| Formula | Space group | System | Functional | Remark | Result |
|---|---|---|---|---|---|
| Ag1 Ni1 Zn4(100) surface | C2/m, no. 12 | thickness t = 4.3 Å | HSE06 | doubtful: it includes the strain energy of another functional's geometry | γ_surf 1.0 J m⁻² |
| Al2 Sc1 | P6_3/mmc, no. 194 | Ta atom occupying a Sc lattice site (TaSc), 1 out of 12 | r2SCAN+SOC | - | substitution energy E_sub 1.0 eV |
| Bi1 Pd4 Sb1 Sr2 | C2/c, no. 15 | - | BEEF-vdW | - | computed Eg 0.0 eV |
| Ti4MnIr | P4/mmm | (101) surface, 11.5 Å film | PBEsol | - | work function 3.4 eV |
| Co7Ga3 | C2/m | (110) surface, 7.6 Å film | HSE06 | - | net magnetization 1.3 Bohr magnetons per atom |
| ordered ReO3-type FeZrF6 | - | neutral Zr vacancy (VZr), 32-atom supercell | LDA | - | electronic density of states near the Fermi level (within about 0.4 eV) 0.395 states/eV per atom; spin polarization around the Fermi energy -33.37 %; M_tot per cell 17.14 Bohr magnetons; max. atomic spin moment ms 3.938 Bohr magnetons |
| TaRu3 | P63/mmc | - | PBEsol | - | electronic density of states near the Fermi level (within about 0.4 eV) 1.161 states/eV per atom |
| barium hexafluorosilicate (BaSiF6) | Fm-3m, no. 225 | (110) face, thickness t = 9.0 Å | HSE06 | - | γ_surf 0.5 J m⁻² |
| purple gold (AuAl2) | - | Cu atom occupying an Al lattice site (CuAl), 1 out of 32 | PBEsol | doubtful | substitution energy E_sub 1.0 eV |
| C2 N2 Nb3 Ti1 | I4/mmm, no. 139 | neutral C-on-N antisite defect (CN), 32-atom supercell | PBEsol | - | electronic density of states near the Fermi level (within about 0.4 eV) 0.390 states/eV per atom |
| MgAuAg3 | Cmcm | (110) surface, 7.9 Å film | HSE06 | doubtful: it includes the strain energy of another functional's geometry | γ_surf 1.0 J m⁻² |
| ScPt2Si2 | P4/nmm | - | PET-OMat-S (machine-learned potential) | - | lowest zone-centre optic mode frequency (negative when imaginary) 47.50 cm^-1 |
| Al1 Ba1 Ga1(11-20) surface | P-6m2, no. 187 | thickness t = 8.9 Å | HSE06 | doubtful | electronic density of states near the Fermi level (within about 0.2 eV) 0.392 states/eV per atom |
| In3 Mo1 Zr4 | P4/mmm, no. 123 | neutral Zr vacancy (VZr) (12-fold site), 32-atom host supercell, chemical potentials taken from the elemental phases | PBEsol | - | ΔEf 1.2 eV |
| BiSbSeTe2 | R-3m | sheet, 2 layers | HSE06+D3(BJ) | - | computed Eg 0.8 eV |
| Ba3 S1 Se2 | C2/c, no. 15 | - | HSE06 | - | computed widest band gap in the vicinity of the Fermi level 2.900 eV; computed gap between the highest occupied and lowest unoccupied levels 2.900 eV |
| Pb2 Pd1(100) surface | I4/mcm, no. 140 | thickness t = 17.2 Å | SG4 | doubtful: it includes the strain energy of another functional's geometry | γ_surf 0.7 J m⁻² |
| HfMoSi4 | P4/mmm | - | HSE06 | - | electronic density of states near the Fermi level (within about 0.4 eV) 0.216 states/eV per atom |
| HfTiTa2Ge2 | I4mm | (100) surface, 7.6 Å film | HSE06 | - | work function 4.2 eV |
| Fe1 O6 Ru1 Sr1 | P312, no. 149 | - | r2SCAN0 | - | net magnetization 0.7 Bohr magnetons per atom |
| Cd1 Mg2 Se4 Zn1(010) surface | Cm, no. 8 | thickness t = 8.3 Å | HSE06 | - | CBM depth below vacuum 3.5 eV |
| CdI2-type calcium iodide | P-3m1, no. 164 | free-standing 2D crystal, 1L | rVV10 | - | direction-averaged hole mass mh (harmonic mean) 0.547 mₑ |
| BaAg2SnTeS2Se | P1 | - | SCAN0 | doubtful: it includes the strain energy of another functional's geometry | E_mix (ref. BaAg2SnS3Se and BaAg2SnTe3Se, both P1) 23.58 meV/atom |
| 2H-vanadium disulfide | P6_3/mmc, no. 194 | free-standing 2D crystal, number of layers: 3 | r2SCAN+rVV10 | - | net magnetization 0.3 Bohr magnetons per atom |
| Bi1 Mg5 Rh4 | P4/mmm, no. 123 | - | rev-vdW-DF2 | - | electronic density of states near the Fermi level (within about 0.4 eV) 0.542 states/eV per atom |
| Ag1 F4 Fe1 | Cmcm, no. 63 | Ru atom occupying a Fe lattice site (RuFe), 1 out of 6 | HSE06 | not the ground state; doubtful | computed widest band gap in the vicinity of the Fermi level 1.815 eV |
| F6 In1 Mo1 Zn1 | P312, no. 149 | - | PBEsol | - | elastic Debye temperature θD 211.9 K |
| Hf1 Pt2 Sc1 Sr1(100) surface | I-4m2, no. 119 | thickness t = 9.1 Å | r2SCAN+SOC | - | γ_surf 1.4 J m⁻² |
| Hf2TiS4Se2 | P-3m1 | Bi substituting for Se, 1 in 8 | PET-MAD-S 1.6+D3(BJ) (machine-learned potential) | - | substitution energy E_sub 2.7 eV |
| Cu2 O2 Sr1 | Fddd, no. 70 | Ga atom occupying a Cu lattice site (GaCu), 1 out of 12 | r2SCAN | - | substitution energy E_sub 0.2 eV |
| Sr6N2OF3 | C2/m | neutral N interstitial, 36-atom cell | r2SCAN | - | electronic density of states near the Fermi level (within about 0.4 eV) 0.002 states/eV per atom |
| Br2 Cu1 Li4 N1(100) surface | Immm, no. 71 | thickness t = 5.5 Å | PBEsol | - | work function 3.7 eV |